First-principles data

formula & space group & system & theory & remark & result & experimental value \\
\hline
cubic ZnS & - & (110) surface, 9.5 Å thick layer & PBE+D3(BJ) & - & theoretical E$_g$ 2.51 eV & bulk ZnS (sphalerite, F-43m): band gap = 3.54 eV (298 K) \\
TiSnO$_4$ & Pmn2$_1$ & (100) surface, 4.6 Å thick layer & rigid-ion Morse (force field) & - & surface energy γ 2.50 J/m² & - \\
WMoSe$_2$Te$_2$ & P3m1 & Sc-on-W substitution (Sc$_\text{W}$), 1-in-4 replacement & r2SCAN+D3(BJ) & - & lattice parameter along the a axis 3.461 Å; lattice parameter c 13.55 Å; avg. dopant–NN distance (6 neighbors) 2.724 Å; atomic volume change ΔΩ/Ω$_0$ 2.360 % & - \\
HfTa2C3 & C2/m & P substituting for C (site 1 of 2), 1 in 15 & DFT (PBEsol) & - & density of states within about 0.4 eV of the Fermi energy 0.286 states/eV per atom & - \\
NaSbSSe & R3m & - & PET-OMat-S (machine-learned potential) & - & compression modulus 38 GPa & - \\
TiTaNbC$_3$ & I4mm & (110) surface, 8.8 Å thick layer & DFT (PBEsol) & - & density of states within about 0.2 eV of the Fermi energy 0.249 states/eV per atom & - \\
Ti$_4$CN & I-4m2 & (100) surface, 4.2 Å thick layer & DFT (PBEsol) & - & average distance from each atom to its closest neighbor 2.057 Å; extent of the slab's atomic coordinates along the surface normal 2.393 Å; minimum distance between any two atoms 2.030 Å & - \\
MoSe$_2$ & - & Nb-on-Mo substitution (Nb$_\text{Mo}$) in a sheet, doped with 14.3% niobium & DFT (PBEsol) & doubtful: the moment doesn't fit the electron count, so bands are partly filled on this k-mesh & cell spin magnetic moment 0.555 Bohr magnetons; largest local magnetic moment (spin contribution) 0.068 Bohr magnetons & - \\
Ca$_3$ZnF$_8$ & Pm-3m & - & SevenNet-0 (machine-learned potential) & - & ΔE$_f$ -3.45 eV/atom & - \\
B1 ZnO & - & Al-on-Zn substitution (Al$_\text{Zn}$), 1-in-16 replacement & DFT (PBE) & - & lattice parameter along the a axis 4.343 Å; avg. dopant–NN distance (6 neighbors) 1.981 Å; atomic volume change ΔΩ/Ω$_0$ 0.365 % & - \\
CuNi$_2$O$_4$ & Fd-3m & neutral Ni vacancy (V$_\text{Ni}$), cell size N$_{atoms}$ = 28 & revTPSS & - & density of states within about 0.4 eV of the Fermi energy 0.558 states/eV per atom; spin polarisation in the vicinity of the Fermi level -1.87 %; cell spin magnetic moment 1.056 Bohr magnetons; largest local magnetic moment (spin contribution) 0.311 Bohr magnetons & - \\
AlSb & Cmcm & (100) surface, 10.9 Å thick layer & DFT-LDA & doubtful & density of states within about 0.2 eV of the Fermi energy 0.460 states/eV per atom & - \\
Hf$_2$Se$_3$S & P-3m1 & - & PBE+D3(BJ) & - & CBM effective mass 0.39 mₑ & - \\
AgSb$_2$AlTe$_5$ & P3m1 & Zn-on-Al substitution (Zn$_\text{Al}$), 1-in-4 replacement & r2SCAN+rVV10 & - & lattice parameter along the a axis 4.192 Å; lattice parameter c 17.08 Å; avg. dopant–NN distance (6 neighbors) 2.917 Å; atomic volume change ΔΩ/Ω$_0$ 0.077 % & - \\
LiCuO & I4/mmm & (110) surface, 18.1 Å thick layer & RPBE & - & conduction band minimum below the vacuum level 2.21 eV & - \\
Cd2SSe & P3m1 & (11-20) surface, 6.3 Å film & DFT (PBEsol) & - & ionization energy 5.95 eV & - \\
zinc-blende GaAs & F-43m & (110) surface, 10.0 Å film & DFT-LDA & - & ionization energy 5.12 eV & ionisation energy = 5.5 eV (zinc blende, single crystal, (110) face, cleaved in UHV) \\
BiSbBr$_6$ & R3 & Pb-on-Bi substitution (Pb$_\text{Bi}$), 1-in-4 replacement & PBE+D3(BJ) & - & lattice parameter along the a axis 7.086 Å; lattice parameter c 18.99 Å; avg. dopant–NN distance (6 neighbors) 3.024 Å; atomic volume change ΔΩ/Ω$_0$ -0.134 % & - \\
PtGe$_4$ & P4/nbm & - & DFT (PBEsol) & - & lattice parameter along the a axis 6.016 Å; lattice parameter c 4.858 Å; volumetric mass density 9.173 g/cm3; average distance from each atom to its closest neighbor 2.593 Å; minimum distance between any two atoms 2.593 Å & - \\
PbSiGe$_2$ & R3m & (11-20) surface, 6.3 Å thick layer & DFT-LDA & - & work function Φ 4.74 eV & - \\
ZrCoH$_3$ & Cmcm & (100) surface, 3.5 Å thick layer & DFT (PBE) & - & work function Φ 3.60 eV & - \\
Zn3CdSe2S2 & Pm & - & PET-OMat-S (machine-learned potential) & - & compression modulus 57 GPa & - \\
Ru & Fm-3m & - & DFT (PBEsol) & - & theoretical E$_g$ 0.00 eV & Ru (phase not stated): band gap = 0 eV (a metal, no gap) \\
TiNiGe$_2$ & Pmn2$_1$ & (010) surface, 11.5 Å thick layer & r2SCAN meta-GGA & - & density of states within about 0.2 eV of the Fermi energy 0.504 states/eV per atom & - \\